near-interface N-Ga3 dangling bond for HfO2 on GaN(0001), 1.2 Å into the GaN from interface 2, the N face, (000-1), of GaN against HfO2, total charge 0, reaction: N• + H2 → N-H + H by HISS (remark: one path at one site in one model; the released atom ends up bonded, not free; not checked against measurements) → formation energy of the initial state from the neutral dangling bond and gas-phase H2 0.91 eV, apparent activation energy relative to the separated neutral dangling bond and gas-phase H2 1.24 eV